First-principles data

When the neutral C interstitial (Cᵢ) in La₄Pt (space group I4/m, no. 87) (25-atom cell, chemical potentials of the pure elements) is calculated with r2SCAN+D3(BJ)-ATM, the formation energy is -0.26 eV.
We ran r²SCAN on a neutral Ca monovacancy (VCa) in Sr₂CaSbBr₃ (space group P4/mmm, no. 123) (28-atom cell, chemical potentials of the pure elements) and found that its formation energy is 4.47 eV.
When a neutral Ti vacancy in MgTiGa2 (space group P4/mmm) (32-atom cell, from the pure elements) is calculated with r²SCAN, the formation energy is 1.23 eV.
We ran mBEEF on a neutral Ga monovacancy (VGa) in CuInGa₄O₈ (space group F4̄3m, no. 216) (28-atom cell, chemical potentials of the pure elements) (remark: doubtful: it includes the strain energy of another functional's geometry) and found that its formation energy is 4.51 eV.
We ran rMS-RPBEl on a neutral Co monovacancy (VCo) in Co₄InSe₈ (space group F4̄3m, no. 216) (26-atom cell, chemical potentials of the pure elements) (remark: doubtful: it includes the strain energy of another functional's geometry) and found that its formation energy is 2.65 eV.
We ran OFR2 on a neutral Se-on-Sn antisite (site 2 of 3) in Sn3PtS4Se4 (space group P1) (24-atom cell, from the pure elements) (remark: doubtful: it includes the strain energy of another functional's geometry) and found that its formation energy is 1.94 eV.
We ran r²SCAN on a neutral Ge monovacancy (VGe) (site 8 of 11) in ordered Ge₀.₆₈₇₅Si₀.₃₁₂₅ (space group Cm, no. 8) (48-atom simulation cell, Ge-rich chemical potentials) (remark: doubtful: a label or description may not fit the structure that was computed) and found that its formation energy is 2.77 eV.
We ran r²SCAN on a neutral As monovacancy (VAs) (next to 2 Ga and 2 In) in InGa₂Al₃As₆ (space group Pmm2, no. 25) (24-atom cell, chemical potentials of the pure elements) and found that its formation energy is 2.94 eV.